First-principles data

Calculations on Ru(acac)3 adsorbed on amorphous HfO2 with 6.7 OH per nm² (coverage 0.42 per nm², intact) with r2SCAN+rVV10 (remark: partly dissociated, with a bond stretched by over 18%; one small patch, and a learned potential made the glass) yield a shortest bond from adsorbate O to surface Hf of 2.40 Å, a shortest bond from adsorbate Ru to surface O of 2.09 Å, a minimum H-bond length, surface O-H···O (H···acceptor distance) of 1.64 Å, a maximum change in Ru–O bond length upon adsorption of 2.101 Å, a maximum change in C–O bond length upon adsorption of 0.063 Å and a largest Δd(C-C) on adsorption of 0.046 Å. Calculations on the point defect Sb_N in 2H-aluminum nitride (charge +3, spin 3/2, about C3v symmetry, nucleus: Al with 4 N at 1.87 to 1.98 Å, 1 Sb at 2.54 Å and 3 Al at 2.55 Å, 2.54 Å from the atom with the most spin) with r2SCAN on HSE06 geometries (remark: the ground state is unsure; the isotropic part lacks core polarization) yield an isotropic component of the aluminum-27 hyperfine interaction of -12.7 MHz and a b(²⁷Al) = (A_∥ − A_iso)/2 of 1.01 MHz. With HSE06 on r2SCAN geometries, we obtain for an In atom (bonded to 5 O; 3.48 Å from the defect) at interstitial H (charge -1; as H on metal; nearest metals Ga at 1.6 Å, Ga at 1.8 Å, Ga at 2.9 Å, Ga at 3.1 Å and In at 3.2 Å) in a-InGaO (In:Ga = 1:2) (remark: such values missed their lab check, which had only other elements; a learned potential made the glass; usually not the lowest form at this charge; includes a lasting rearrangement of the glass) an indium-115 quadrupolar coupling C_Q of 67 MHz. With ωB97X-D3(BJ), we obtain for gaseous SiBr3OCH(CH3)2 a dipole moment of 2.29 D. With harmonic transition-state theory on optB88-vdW//rev-vdW-DF2, we obtain for the reaction AlH(dmap)* → Al(dmap)* + H* on Al-terminated NiAl(100) (dmap: 1-dimethylamino-2-propoxide) (remark: the same calculation in rev-vdW-DF2 missed its lab check on barriers) a log10 k_f(200 °C) in s⁻¹ of 9.7, a log10 k_f(300 °C) in s⁻¹ of 10.4, a log10 k_f(400 °C) in s⁻¹ of 10.9 and a log10(k_rev/s⁻¹) at 300 °C, per site at unit coverages of 9.4. Calculations on an unsupported (111) nanosheet comprising 6 cationic layers of orthorhombic Pca21-ZrO2 (polar axis c, 1 OH⁻ on the positive face and 1 H⁺ on the negative face, with 2 Gd for Zr and 1 O vacancy per 46 Å² cell, dopants in the outermost cation layer at the positive face) with r2SCAN+rVV10 (remark: this method missed its lab check; includes a lasting rearrangement of the host; the doped film is only metastable with the dopants in the middle) yield a segregation energy E_seg relative to the centre of the film (negative if favourable) of -1.051 eV per Gd. With HSE, we obtain for the point defect Ta_Ga in cubic gallium phosphide (minimum-energy configuration at every charge state) (remark: not checked against measurements) a (+1/0) charge transition level above the VBM at -1.5% hydrostatic volume change of 0.803 eV, a (+1/0) charge transition level above the VBM at +1.5% hydrostatic volume change of 0.823 eV, a defect level (+1/0) above E_v with -2% biaxial strain in the (001) plane, in the energetically preferred orientation of 0.774 eV, a defect level (+1/0) above E_v with +2% biaxial strain in the (001) plane, in the energetically preferred orientation of 0.736 eV, a (+1/0) charge transition level above the VBM at -1% strain under uniaxial stress along [110], most favorable defect orientation of 0.764 eV and a (+1/0) charge transition level above the VBM at +1% strain under uniaxial stress along [110], most favorable defect orientation of 0.792 eV. Calculations on the reaction Si-Si + CH3OH → Si-OCH3 + H-Si of one molecule with one Si-Si bond in hydrogenated amorphous silicon carbide (SiC:H) with 42% H (modelled as Si40C44H60) (at one 2.39 Å bond picked for a low transition state, with the attacked Si bonded to 2 C and 2 Si, and the leaving Si to 1 H, 2 C and 1 Si at angles of 98°, 116° and 116° to the bond) with r2SCAN+rVV10 (remark: the glass is a bond-switching model) yield a ZPE(pre-reaction complex) − ZPE(free molecule) − ZPE(empty glass) of 0.08 eV, a ZPE of the transition state minus that of the free gas and the empty glass of -0.05 eV and a reaction-energy zero-point correction ΔZPE (free gas and pristine glass as reference) of 0.04 eV. With LAK on r2SCAN geometries, we obtain for an O atom (bonded to 1 In and 3 Zn; 3.78 Å from the defect) at an O vacancy (charge +2; the missing O was bonded to 4 Zn; nearest metals Zn at 2.0 Å, Zn at 2.1 Å, Zn at 2.3 Å, Zn at 2.5 Å and Zn at 3.5 Å) in a-InZnO (In:Zn = 1:2) (remark: such values missed their lab check; a learned potential made the glass; includes a lasting rearrangement of the glass) a ¹⁷O NMR quadrupolar coupling parameter C_Q of -2.87 MHz. Calculations on the point defect Fe_Si in 3C-silicon carbide (charge state +2, 2 unpaired electrons, free-carrier scattering neglected) with HSE06 (partly with r2SCAN force constants) + T-matrix and Boltzmann transport (remark: the same calculation in r2SCAN missed its lab check on dopants that give free carriers; the defect's scattering is probably a little low; leaves out scattering by the defect's spin or reorientation; may not be converged in the phonon mesh; from a small supercell, whose images affect the defect strongly) yield a defect concentration at which κ_latt(300 K) is 10% below its defect-free value of 4.5e+18 cm⁻³ and a defect concentration at which κ_latt(300 K) is 50% below its defect-free value of 8.4e+19 cm⁻³. With HISS, we obtain for interstitial fluorine in amorphous indium gallium zinc oxide (In:Ga:Zn = 4:2:3) (site where it relaxes to a fluoride ion in the -1 charge state, d(F–Zn) = 2.05 Å, d(F–In) = 2.19, 2.31 Å, E_F = E_C, μ_F = ½E(F2)) (remark: a learned potential made the glass; not checked against measurements; one site in one model; includes a lasting rearrangement of the glass) an energy of formation for charge state -1 of -4.56 eV. Calculations on gaseous MgS (name: magnesium monosulfide) with binary-encounter-Bethe (BEB) theory on G0W0 levels//ωB97X-D3(BJ) (remark: this method missed its lab check) yield a total electron-impact ionization cross section at the peak of 10.3 Å². With HSE06 on r2SCAN geometries, we obtain for an O atom (bonded to 2 In and 2 Zn; 2.67 Å from the defect) at an O vacancy (charge +2; the missing O was bonded to 2 In and 2 Zn; nearest metals Zn at 2.3 Å, In at 2.4 Å, In at 2.4 Å, Zn at 2.7 Å and In at 3.8 Å) in a-InZnO (In:Zn = 5:1) (remark: such values missed their lab check; a learned potential made the glass; the sign means little, as η is near 1) a ¹⁷O NMR quadrupolar coupling parameter C_Q of -1.43 MHz. With HSE, we obtain for the point defect N_O in rutile germanium dioxide (P42/mnm) (net magnetization 0 μB (q = +5), 1 μB (q = +4), metastable geometry for q = +5) (remark: it has rearranged away from the named sites; the same atoms are lower as another defect; an unsure charge correction; such values missed their lab check) an emission bandwidth at 0 K for electron capture by a center of charge +5 of 0.67 eV. With r2SCAN+rVV10, we obtain for the etch step (*Si)2(*SiCl)CCl + HCl(g) → (*Si)2CHCl + *SiCl2 (HCl breaking the C-Si dimer bond; C in place of the reacting Si atom) on Si(100)-2×1 with the dangling bond of every dimer atom saturated by one Cl (1.18 nm² slab model) (remark: its k-points omit Γ, so the gap may be too wide) a highest occupied level of the slab relative to the vacuum level before reaction of -6.22 eV and a slab LUMO energy vs. vacuum before the reaction step of -4.77 eV. With G0W0@ωB97X-D3(BJ)//ωB97X-D3(BJ), we obtain for gaseous SiMe3(NC4H8) (name: trimethyl(pyrrolidino)silane) an ionisation energy of occupied level 7, counted from the highest, degenerate levels grouped of 13.5 eV, an ionisation energy of occupied level 8, counted from the highest, degenerate levels grouped of 13.7 eV, an ionisation energy of occupied level 9, counted from the highest, degenerate levels grouped of 14.2 eV, an ionisation energy of occupied level 10, counted from the highest, degenerate levels grouped of 14.9 eV, an ionisation energy of occupied level 11, counted from the highest, degenerate levels grouped of 14.9 eV and an ionisation energy of occupied level 12, counted from the highest, degenerate levels grouped of 16.4 eV. Calculations on an In atom (bonded to 6 O; 3.53 Å from the defect) at an O vacancy with one H 3.5 Å away (charge -1; as H on metal; the missing O was bonded to 3 In and 1 Ga; the metals nearest to the vacant site are In at 1.6 Å, In at 1.8 Å, In at 2.2 Å, Zn at 3.5 Å and Ga at 3.6 Å) in a-InGaZnO4 with LAK on r2SCAN geometries (remark: such values missed their lab check, which had only other elements; a learned potential made the glass; metals trap two of the electrons, and in HSE06 such forms are almost never as stable as charge +1) yield an indium-115 quadrupolar coupling C_Q of 266 MHz. With HSE, we obtain for C on O's site in MgZnO2 (Pmc21) (an ordered alloy, on the 2a site with 2 Mg + 2 Zn neighbours at a mean 1.98 Å) (remark: the host's gap may be too narrow) a (2+/0) CTL above the VBM of 2.25 eV, a (2+/0) CTL below the CBM of 1.62 eV, a (0/−) CTL above the VBM of 3.21 eV and a (0/−) CTL below the CBM of 0.65 eV. With optB86b-vdW on r2SCAN geometries, we obtain for the point defect Li_Si in titanium disilicide (TiSi2) (Cmcm) (lowest-energy inequivalent site) (remark: not checked against measurements) a dissolution energy of Li with elemental bulk Li and Si as reference states of 0.16 eV. Calculations on P at a subsurface interstitial site of the Co/Si-terminated CoSi2(110) surface (1.2 × 10¹⁴ P atoms/cm², most stable position in the 2.15–4.3 Å depth range) with BEEF-vdW on rescaled rev-vdW-DF2 geometries (remark: the same calculation in rev-vdW-DF2 missed its lab check on pure metals) yield an absorption energy of P relative to PH3(g) − 3/2 H2(g) (negative = exothermic) of 2.18 eV and a ΔE relative to on-surface P of 3.15 eV. Calculations on a regular near-interface Si-N bond for nitrided SiO2 on polar-face 4H-SiC (0.3 Å into the amorphous SiO2 from interface 1, the Si face, (0001), of 4H-SiC against nitrided SiO2, total charge 0, reaction: Si-N + NH3 → Si-NH2 + H-N) with RPBE (remark: one path at one site in one model; not checked against measurements) yield an initial-state energy, E_IS, with the lone neutral site and NH3 in the gas phase as the energy zero of 1.16 eV and a formation energy of the final state from the neutral site and gas-phase NH3 of 3.08 eV. Calculations on Pb-for-Mo substitution in a freestanding 2H-phase MoS2 monolayer with HSE (remark: the same atoms are lower as another defect; a lower bound, as the guest's own compounds aren't counted; not checked against measurements) yield an energy of formation when neutral, molybdenum-rich, taking lead from its fcc crystal of 7.33 eV and an energy of formation when neutral, sulfur-rich, taking lead from its fcc crystal of 4.41 eV. With HSE, we obtain for Ru_W–H_ad complex in free-standing monolayer 2H-WS2 (remark: such sites, shapes and spins missed their lab check) a μ_spin, net, at charge -1 of 0.0 μ_B, a nearest-neighbour Ru–S distance in charge state -1 of 2.27 Å, a Bader charge of Ru for the defect in charge state -1 of 0.44 e, a nearest-neighbour H–S distance in charge state -1 of 1.36 Å, a H height above the top atomic layer in charge state -1 of 1.06 Å and a Bader charge of H for the defect in charge state -1 of -0.03 e. Calculations on the band of the C-H stretch of CH2 bonded to C and N (the 3rd highest in wavenumber of 3 such; 2 modes per cell) at the reacting site after the step O-H* + SiMe3(NC4H8) → O-SiMe2(NC4H8)* + CH4 on (101)-oriented alpha-cristobalite SiO2 with 4.9 Q3 Si-OH surface sites per nm² (A_cell = 1.6 nm²) with rev-vdW-DF2 (remark: not checked against measurements; the product may have lower forms) yield an I_IR per cell (E ⊥ surface) of 37 km/mol.